According to CCSD(T)//ωB97X-D3(BJ), the gas-phase dissociative electron attachment e⁻ + H2S2 → SH⁻ + SH (parent molecule: disulfane) (remark: not checked against measurements) has a thermochemical threshold energy at 0 K of 0.37 eV. According to HISS, the O2 interstitial in melt-quenched amorphous InGaZnO4 (quench rate: 270 K/ps) (at a site beside a void where it rests at charge 0 as a triplet O2 molecule, with O bonded to In at 2.60 Å, and O bonded to Zn at 2.37 Å) (remark: a learned potential made the glass; not checked against measurements, and a related check on crystals missed; one site in one model) has a transition level below conduction band (0/-2) of 1.30 eV, a transition level below conduction band (0/-1) of 1.56 eV and a transition level below conduction band (-1/-2) of 1.04 eV.